Si (Fd-3m) with V on 0.781% of the Si sites (3.9×10²⁰ cm⁻³) (periodic array of neutral dopants, at the undoped r2SCAN lattice, no spin-orbit coupling) was studied in LAK on r2SCAN geometries (remark: not checked against measurements; its carriers are neither clearly free nor bound; the valence band edge is ill-defined), where its mean energy of the majority-spin V d level in the valence band above the valence band edge equals -0.39 eV, its bottom of the majority-spin V d level in the valence band (above the valence band edge) equals -1.08 eV, its upper bound of the majority-spin V d resonance in the valence band relative to the VBM equals -0.18 eV, its filling of the majority-spin V d level in the valence band equals 100 % and its share on V of the majority-spin V d level in the valence band equals 60 %.